Crystal & Symmetry & Case & Functional & Remark & Near-Fermi-level density of states (DOS, window half-width ≈ 0.2 eV) [states/eV per atom] \\
\hline
SnSb3 & R-3m & (10-11) surface, 12.3 Å film & HSE06 & doubtful & 0.287 \\